Simulation summary

ωB97M-V//ωB97X-D3(BJ) predicts that the gas-phase dissociation GeH2(NMe3)⁺ → GeH2 + NMe3⁺ (remark: not checked against measurements) has a ΔE of dissociation at 0 K of 1.91 eV.

r2SCAN-D4/SMD//B3LYP-D4 gives the aqueous cleavage of the Sn-O bond of Sn(CH3)(OH)2-OSn(OH)2CH3 (a cluster model of a tin-oxo resist) by HF2⁻ (3 further explicit waters, etchant at 1 mol/L, a path on which the metal first binds the new group) (remark: this method missed its lab check; includes the metal's uptake of water; the metal may hold too few waters; forms with a further bridge, which can be much lower, were left out) a Gibbs free energy of the fourth transition state (Sn-O bond cleavage) relative to the separated reactants at 25 °C of -27.3 kJ mol⁻¹ and a Gibbs free energy of the product complex relative to the separated reactants at 25 °C of -50.5 kJ mol⁻¹.

r2SCAN on PBEsol geometries gives randomly distributed substitutional N on C sites in C1 Ta1 (Fm-3m, no. 225) (c = 5.8/100 per lattice site, or 12% relative to C sites only) an approximate relative contribution of tantalum to the PDOS at E$_F$ of 86 %, an approximate relative contribution of carbon to the PDOS at E$_F$ of 12 % and an approximate relative contribution of nitrogen to the PDOS at E$_F$ of 2 %.

G0W0 from r2SCAN + r2SCAN relaxation energies predicts that a substitutional magnesium impurity at the tantalum site (Mg$_{Ta}$) in N5 Ta3 (Cmcm, no. 63) (Wyckoff position 8f, coordinated by 6 N at 2.09 Å on average) (remark: not converged with the cell's size; not checked against measurements) has a transition level ε(1+/0) measured from the VBM of 0.87 eV.

HSE06 on r2SCAN+rVV10 geometries predicts that polar orthorhombic HfO$_2$ (space group Pca2₁) ((111)-oriented film under -1% epitaxial (biaxial) strain, coherent switching by the shift-across (SA) path through Pbcm) (remark: not checked against measurements) has a transition-state energy for polarization switching, relative to the initial polar state of 191.1 meV per formula unit.

one-shot HSE06 on r2SCAN+rVV10 orbitals and geometries predicts that an unsupported 6-cation-layer (001) slab cleaved from ferroelectric o-Hf$_{0.5}$Zr$_{0.5}$O$_2$ (Pca21) (polar axis c, Hf and Zr in alternate planes, 1×2 cell, with 2 × (OH⁻ added on the positive face and H⁺ added on the negative face), doped with 1 Ge for Hf per 53 Å² cell, dopants in the outermost cation layer at the polarization's positive face) (remark: the same calculation in r2SCAN+rVV10 missed its lab check) has a segregation energy from the film's middle (negative if favorable) of -1.061 eV per Ge.

RPBE predicts that HF on W(110) bearing a (2×1) half layer of O at threefold sites (associative (non-dissociative) adsorption at 0.88 nm⁻²) (remark: not checked against measurements) has an E$_{slab}$+ads − E$_{slab}$ − E$_{ads}$,free of -0.14 eV.

HSE06 on r2SCAN geometries predicts that the 24 Ga atoms in InGaZnO$_4$ in a low-density amorphous state at 5.53 g/cm³ (defect-free, melt-quenched sample 2) (remark: such values missed their lab check; a learned potential made the glass) has a mean absolute ⁷¹Ga quadrupolar coupling constant C_Q over all sites of 17.7 MHz, a ⁷¹Ga QCC C_Q (mean magnitude over the 18 atoms with oxygen coordination number 4) of 17.4 MHz and a ⁷¹Ga QCC C_Q (mean magnitude over the 6 atoms with oxygen coordination number 5) of 18.6 MHz.

PBE0-D3(BJ)/SMD//B3LYP-D4 gives the aqueous cleavage of the Si-Cl bond of SiH(SiH3)2-Cl (a cluster model of silicon after a halogen's etch) by water (3 further explicit waters, in pure water, associative path) (remark: this method missed its lab check) a ΔG(separated reactants → reactant complex) at 25 °C of 23.1 kJ mol⁻¹, a Gibbs free energy change for forming the intermediate adduct from the separated reactants at 25 °C of 20.6 kJ mol⁻¹, a free energy of the second transition state (Si–Cl bond breaking and hydrogen transfer) with respect to the isolated reactants at 25 °C of 22.0 kJ mol⁻¹ and a Gibbs free energy of the product complex relative to the separated reactants at 25 °C of 2.9 kJ mol⁻¹.

optB88-vdW//rev-vdW-DF2 predicts that CH on Si-precovered Ir(111) (16.5 Si/nm²) (surface cell area 1.03 nm²) (remark: the same calculation in rev-vdW-DF2 missed its lab check on clean surfaces; the surface itself rearranges; the layer rearranges into a lower form than its reference; the layer has a lower arrangement that the search missed; the layer is metastable) has an E$_{form}$ using CH$_4$ gas and H$_2$ gas as references of -0.36 eV and a weakening of adsorption relative to the clean surface (positive if weaker) of -0.84 eV.

PBEsol + Boltzmann transport with a constant mean free path predicts that As2 Zr3 (Pnma, no. 62) (structure optimized with r2SCAN, axes chosen so that a > c > b) (remark: the same calculation in r2SCAN missed its lab check) has an apparent charge-carrier density from the modulus of the mean Hall constant at 295 K of 1.92 ×10²² cm⁻³ and a Hall-effect mobility at 295 K per nm of carrier mean free path of 1.09 cm² V⁻¹ s⁻¹.

HSE gives a three-Ga-backed N dangling-bond trap near SiO$_2$ on polar-face GaN (1.0 Å into the GaN from interface 2, the N face, (000-1), of GaN against SiO2, total charge 0, reaction: N• + H2 → N-H + H) (remark: one path at one site in one model; the reactants have a lower arrangement; not checked against measurements) an E$_{IS}$ − E(DB⁰) − E(H$_2$, gas) of 0.79 eV.

r2SCAN+rVV10 predicts that the reaction Si-C + H2 → Si-H + H-C of one molecule with one Si-C bond in OSG (SiCOH) with a Si-CH$_2$-Si to Si-O-Si ratio of 1:3 (Si$_{32}$C$_{16}$O$_{48}$H$_{32}$ cell) (pre-reaction complex at one representative 1.88 Å Si–C bond, attacked Si coordinated by 2 O and 2 C, leaving C by 2 H and 2 Si at 107°, 108° and 118° to that bond) (remark: the glass is a bond-switching model) has an interatomic distance from the attacked Si center to the leaving-group C of 1.88 Å, an interatomic distance from the attacked Si center to the attacking H of the reacting molecule of 3.83 Å, a distance between the attacking H of the molecule and the transferred H of 0.75 Å and a distance of the transferred hydrogen atom from the leaving carbon atom of 3.56 Å.

rev-vdW-DF2 gives CH3Cl adsorbed on Co/Si-terminated CoSi2(110) a shortest interfacial Cl–Co bond, adsorbate Cl to surface Co of 2.40 Å, a d(C–H) in the adsorbate of 1.09 Å and a d(C–Cl) in the adsorbate of 1.81 Å.

r2SCAN+rVV10 gives Au_4 on α-Al$_2$O$_3$(0001) with 15.3 μ-OH per nm² (hydroxylated surface) (lowest-lying isomer found, unreacted with the support) (remark: this method missed its lab check; may include a change of the surface itself) a binding energy of one atom to the rest of the adsorbed cluster, relative to an isolated adatom (positive if bound) of 2.28 eV.

r²SCAN predicts that a substitutional magnesium impurity at the gallium site (Mg$_{Ga}$) in cubic GaSb (q = -1) has a Mg off-site displacement Δr of 0.00 Å.

optB88-vdW//rev-vdW-DF2 gives a CH$_2$CH surface species on ScSi(010) with Sc and Si in the topmost layer (axis lengths c < a < b) (remark: the same calculation in rev-vdW-DF2 missed its lab check) an E$_{form}$ using CH$_4$ gas and H$_2$ gas as references of 1.82 eV.

optB88-vdW//rev-vdW-DF2 gives the reaction CH3C(CH2)(CH3)NH2* + O* → CH3C(CH)(CH3)NH2* + OH* on Ru(0001) (remark: the same calculation in rev-vdW-DF2 missed its lab check) an activation barrier from reactants adsorbed at infinite separation of 1.42 eV.

LAK on r2SCAN geometries predicts that an O vacancy (charge +1; the missing O was bonded to 3 In and 1 Ga; nearest metals In at 1.9 Å, In at 2.1 Å, Ga at 2.2 Å, In at 2.7 Å and Ga at 3.3 Å) in amorphous In-Ga oxide (In:Ga = 2:1) (remark: not checked against measurements; a learned potential made the glass; this form is never the stable one in HSE06) has a square root of the second central moment of the full EPR spectrum due to In, Ga and H hyperfine interactions of 375.2 mT, a standard deviation of the complete electron paramagnetic resonance line shape from hyperfine coupling to all indium, gallium and hydrogen nuclei but the single largest contributor of 79.5 mT and a spin participation number divided by the number of atoms in the cell (N ≈ 180) of 0.043.

optB88-vdW//r2SCAN+rVV10 predicts that the reaction Ru(chd)(CO)3 → Ru(chd)(CO)2* + CO (Ru(chd)(CO)3 = tricarbonyl(1,3-cyclohexadiene)ruthenium) on β-Si$_3$N$_4$(0001) with mixed OH/NH termination (6.0 and 6.0 groups per nm², respectively) (1.50 nm² supercell) (remark: r2SCAN+rVV10 missed its lab check on barriers; the slab has a lower form) has an activation barrier from the adsorbed state of 1.46 eV and a transition-state energy relative to the separated reactants of 0.68 eV.

HSE predicts that a substitutional titanium impurity at the hafnium site (Ti$_{Hf}$) in ordered Hf$_{0.5}$Zr$_{0.5}$O$_2$ (P2$_1$, no. 4) (ordered alloy, elemental reference states for all atomic chemical potentials) (remark: a hybrid suits this metal reservoir poorly; not checked against measurements) has a formation energy with the Fermi level at midgap of 1.86 eV, a stable charge state q at midgap E$_F$ of 0.00 e, a defect formation energy at the valence band maximum (q = +2) of -0.16 eV, a defect formation energy at the valence band maximum (q = 0) of 1.86 eV, a defect formation energy at the valence band maximum (q = -1) of 5.57 eV and a defect formation energy at the valence band maximum (q = -2) of 10.67 eV.

r²SCAN predicts that Ti at the Cu(111)/TiN(111) coincidence interface with N-terminated TiN (energetically preferred site, 0.66 nm² of interface per solute atom, 4:3 surface cells matched at 30°, mismatch strain of -2.4% and -2.4% taken up by TiN) (remark: an idealized interface, with no sites tried inside the TiN; the two sides sheared, so it depends on the coverage) has a shortest Ti-N distance from the solute of 1.93 Å, a shortest Ti-Cu distance from the solute of 2.54 Å, a Bader charge of the Ti solute of 1.73 e and a site volume of the Ti solute from Voronoi tessellation of 10.7 Å^3.

r²SCAN gives an O vacancy near the interface of amorphous HfO2 on amorphous SiO2 (5.5 Å into the amorphous HfO2 from interface 1, total charge +1, reaction: H in the O vacancy → the vacancy + H on a nearby anion) (remark: one path at one site in one model; the products have a lower arrangement; only H's modes are counted; not checked against measurements) a vibrational zero-point term in the forward activation barrier for ¹H of -0.052 eV, a ZPE(TS) − ZPE(initial state), D isotope of -0.037 eV, a zero-point energy correction to the reverse barrier for hydrogen of -0.131 eV, a ΔE$_{ZPE}$,rev (D) of -0.093 eV, a ZPE(final state) − ZPE(initial state), H isotope of 0.078 eV and a ZPE correction to the reaction energy (D) of 0.056 eV.

r2SCAN + T-matrix and Boltzmann transport predicts that selenium on a lattice site (Se$_{C}$) in diamond (C) (uncharged) (remark: this method missed its lab check) has a defect concentration at which κ$_{latt}$(300 K) is 10% below its defect-free value of 7.3e+17 cm⁻³ and a defect concentration at which κ$_{latt}$(300 K) is 50% below its defect-free value of 1.1e+19 cm⁻³.

PBEsol ΔSCF on r2SCAN+rVV10 geometries gives an O atom (in C4H8O; bonded to C, and to 3 Ti of the surface) of reacted butanal (turned into C4H9O2 (with OH from the slab, on Ti)) on TiN(111), with a full layer of O in the places of the next N, and H on one O in three (coverage 1.08 per nm²) (remark: not checked against measurements; an idealized termination; other products may be lower) a core-level O 1s binding-energy shift (relative to O bonded to C in gaseous butanal, after adding the adsorbate-free surface's work function) of -2.99 eV.

ωB97M-V/C-PCM//B3LYP-D4 predicts that the aqueous oxidation of the Si-Si bond of SiH2(OH)-SiH2BH3⁻ (a cluster model of boron-doped silicon) by H2O2 (3 further explicit waters, etchant at 1 mol/L, an alternative to the lowest path found, multistep oxidation) (remark: this method missed its lab check) has a maximum Gibbs energy rise from the reactants or any minimum to a later transition state at 25 °C of 122.5 kJ mol⁻¹.

scalar-relativistic PBE0 gives a neutral Ge atom interacting with a neutral Lu atom in vacuum (b = 0 trajectory on the lowest electronic state found, as a function of relative translational energy) (remark: not checked against measurements) a closest-approach distance at 1 eV of 1.977 Å, a closest-approach distance at 3 eV of 1.852 Å, a closest-approach distance at 10 eV of 1.634 Å, a closest-approach distance at 30 eV of 1.393 Å, a closest-approach distance at 100 eV of 1.122 Å and a closest-approach distance at 300 eV of 0.884 Å.

r2SCAN+rVV10 gives the band of the bend of SiH bonded to C and two Si (mixed with the skeletal bend at C bonded to four Si; antisymmetric Si-C stretch of C bonded to four Si; the lower in wavenumber of 2 such; 2 modes per cell) at the reacting site after the step SiH2Cl2(g) → SiHCl2* + H* (at the two atoms of one dimer (bare Si and bare C)) on Si(001)-2×1 surface without adsorbates (cell area 2.4 nm²) (remark: not checked against measurements; this method's intensities are noisy on Si and Ge, and weak ones by twofold or more; the product may have lower forms; less sure, as it couples to atoms that were held) an infrared intensity per cell for polarization perpendicular to the surface of 0.0 km/mol.

r²SCAN predicts that the S1 Zn1(1 1 1) surface (F-43m, no. 216) (18.7 Å thick slab, stepped cut, 7.63 × 7.63 Å surface cell, γ = 60°, S atom 0.15 Å below the topmost atom on one of the two faces) (remark: may depend on the slab's thickness) has a q$_{Bader}$ of -0.95 e and a minimum S-Zn distance of 2.343 Å.

B2GP-PLYP-D3(BJ)//ωB97X-D3(BJ) predicts that electron-impact cracking of BH$_3$(PH$_3$) gas to BH$_2$(PH$_3$)⁺ + H + 2e⁻ (remark: not checked against measurements) has a thermodynamic energy threshold E$_{thr}$ at 0 K of 10.41 eV.

r²SCAN gives Co at the coincidence boundary between Ru (0001) and 3C-SiC (111) terminated by Si (substitutional at the most loosely packed Ru site, 0.76 nm² per solute, 4:3 supercell matching, rotation 30°, in-plane strain in SiC of 1.4% and 1.4%) (remark: not checked against measurements; an idealized interface, with no sites tried inside the SiC) an E$_{seg}$ vs. substitutional solute in bulk Ru (E$_{seg}$ < 0: segregation favored) of -0.26 eV.

HSE06 on r2SCAN geometries predicts that an extra Cu atom in amorphous SiOₓ with x = 1.75 (mean over cells' lowest sites) (remark: not checked against measurements; the glass is a bond-switching model) has a transition level ε(1+/0) measured from the VBM of 3.60 eV and a transition level ε(0/1-) measured from the VBM of 3.79 eV.